DFT results

elementary step CH2CCHCCH* + * → CHCCHCCH* + H* on Mo(321) | rev-vdW-DF2 (remark: this method missed its lab check) | activation barrier from the adsorbed reactant 0.39 eV | energy of the transition state relative to the gas-phase reactant -5.57 eV
detachment of CH2CHCCH2 from surface-bound Ru(CH2CHCCH2), with both CH2CHCCH2 and Ru staying adsorbed, on Ru(10-15) | RPBE//rev-vdW-DF2 | activation barrier from the adsorbed reactant 0.93 eV